Co12Pt3In [Im-3m]
functional: DFT (r2SCAN)
density: 11.82 g/cm³
cohesive energy: 4.76 eV/atom
states at Fermi level: 0.791 per eV per atom

Mn1 Pd2 Zr1 [Fm-3m]
functional: DFT (r2SCAN)
density: 8.80 g/cm³
energy above competing phases: 48 meV/atom
cohesive energy: 4.85 eV/atom
states at Fermi level: 0.68 per eV per atom

YAgSn2Se4 [Cmmm]
functional: DFT (r2SCAN)
density: 6.04 g/cm³
energy above competing phases: 51 meV/atom
cohesive energy: 3.85 eV/atom
states at Fermi level: 0.00 per eV per atom

Ca1 Co4 Cu3 O12 [Immm]
functional: DFT (r2SCAN)
density: 5.81 g/cm³
energy above competing phases: 49 meV/atom
cohesive energy: 4.56 eV/atom
states at Fermi level: 0.14 per eV per atom

F1 N1 Ta1 [I4/mmm]
functional: DFT (r2SCAN)
density: 8.76 g/cm³
states at Fermi level: 0.41 per eV per atom

magnesium ferrite [R3m]
functional: r2SCAN+U
density: 4.45 g/cm³
energy above competing phases: 26 meV/atom
measured: MgFe2O4 (cubic, Fd-3m): density 4.5 g/cm³

double perovskite barium yttrium ruthenium oxide
functional: DFT (r2SCAN)
density: 6.39 g/cm³
cohesive energy: 5.91 eV/atom

lithium orthothiostannate [C2/c]
functional: DFT-PBEsol
density: 2.70 g/cm³
measured: Li4SnS4 (orthorhombic, Pnma): density 2.552 g/cm³ (X-ray density)

As1 I1 O6 [R-3]
functional: r2SCAN+rVV10
density: 6.03 g/cm³
energy above competing phases: 111 meV/atom
cohesive energy: 3.28 eV/atom

ZnBeS2 [Pmc21]
functional: DFT-PBE
density: 3.35 g/cm³
energy above competing phases: 28 meV/atom
cohesive energy: 3.66 eV/atom

Ta2OsAl [Fm-3m]
functional: DFT (r2SCAN)
density: 14.93 g/cm³
energy above competing phases: 396 meV/atom
cohesive energy: 6.97 eV/atom
states at Fermi level: 1.00 per eV per atom

F6 La1 Tl1 [P4/mmm]
functional: optB86b-vdW
density: 8.19 g/cm³

Eu1 F6 Si1 [R-3]
functional: DFT (r2SCAN)
density: 4.47 g/cm³
energy above competing phases: 35 meV/atom
cohesive energy: 5.23 eV/atom

ordered Mg0.75Cd0.25S [P-43m]
functional: r2SCAN+rVV10
density: 2.82 g/cm³
energy above competing phases: 44 meV/atom
cohesive energy: 3.81 eV/atom

Lu2BiInO6 [R3]
functional: r2SCAN+U
density: 9.13 g/cm³
energy above competing phases: 63 meV/atom

Co1 Cr1 F6 [P21/c]
functional: r2SCAN+U
density: 3.96 g/cm³
energy above competing phases: -1 meV/atom

Bi4 Ni3 Th3 [I-43d]
functional: DFT (r2SCAN)
density: 12.06 g/cm³
energy above competing phases: -124 meV/atom
cohesive energy: 4.81 eV/atom

ordered FeAs0.5P0.5 [P21/m]
functional: DFT (r2SCAN)
density: 7.15 g/cm³
energy above competing phases: 31 meV/atom
cohesive energy: 4.15 eV/atom
states at Fermi level: 0.10 per eV per atom

HgIBr [Pmn21]
functional: r2SCAN+D4
density: 6.01 g/cm³
energy above competing phases: 35 meV/atom

B1 Mo1 Ni1 [Pnma]
functional: DFT (r2SCAN)
density: 8.98 g/cm³
energy above competing phases: 15 meV/atom
cohesive energy: 5.90 eV/atom
states at Fermi level: 0.59 per eV per atom

MoSi2-type FeAl2
functional: DFT (r2SCAN)
density: 4.81 g/cm³
energy above competing phases: -22 meV/atom
cohesive energy: 4.21 eV/atom
states at Fermi level: 0.01 per eV per atom

KB2PO6 [Cc]
functional: DFT (r2SCAN)
density: 2.77 g/cm³
cohesive energy: 5.83 eV/atom

ordered Ge0.5Si0.5C [I-42d]
functional: DFT (r2SCAN)
density: 4.67 g/cm³
energy above competing phases: 183 meV/atom
cohesive energy: 5.91 eV/atom

CsRbHgCl4 [Ama2]
functional: r2SCAN+rVV10
density: 3.93 g/cm³
energy above competing phases: 36 meV/atom
cohesive energy: 2.78 eV/atom

Cr1 H1 O4 V1 [P21]
functional: r2SCAN+U+rVV10
density: 4.61 g/cm³

ScMnP [P4/nmm]
functional: DFT (r2SCAN)
density: 4.70 g/cm³
energy above competing phases: 54 meV/atom
cohesive energy: 4.62 eV/atom
states at Fermi level: 0.33 per eV per atom

Cs3 Mn1 O3 [P-1]
functional: DFT (r2SCAN)
density: 4.86 g/cm³
cohesive energy: 3.59 eV/atom

Fe1 Ni1 S1 [Cmcm]
functional: r2SCAN+rVV10
density: 5.41 g/cm³
energy above competing phases: 130 meV/atom
cohesive energy: 4.57 eV/atom
states at Fermi level: 0.41 per eV per atom

ThPdSn [F-43m]
functional: r2SCAN+rVV10
density: 9.86 g/cm³
energy above competing phases: -98 meV/atom
cohesive energy: 5.70 eV/atom

Cs1 K2 P1 [Fm-3m]
functional: r2SCAN+rVV10
density: 3.09 g/cm³
energy above competing phases: 1 meV/atom
cohesive energy: 1.90 eV/atom

Ba1 F3 H1 [Pna21]
functional: DFT-PBE
density: 3.91 g/cm³
energy above competing phases: 26 meV/atom
cohesive energy: 4.51 eV/atom
measured: Ba1 F3 H1 (phase not stated): density 4.603 g/cm³

C1 Mo1 W1 [P213]
functional: DFT-PBE
density: 13.06 g/cm³
cohesive energy: 7.36 eV/atom
states at Fermi level: 0.67 per eV per atom